Calculated properties

crystal  case  functional  remark  XPS chemical shift of Hf 4f7/2 from the substrate component [eV]
pristine (001) facet of m-HfO2  surface Hf atom (bonded to 4 O, and to C of the adsorbate; 0.8 Å below the adsorbate-free surface's top heavy atom) beside reacted AlEt3 (split into C4H10Al (on Hf and O) and C2H5 (on Hf)), surface coverage 0.95 nm⁻²  HSE06 ΔSCF on r²SCAN+rVV10 geometries  its lab check passed, but had no case like this; the surface is metastable, as it has a lower form; other products may be lower; less sure for a transition metal in a compound  -0.35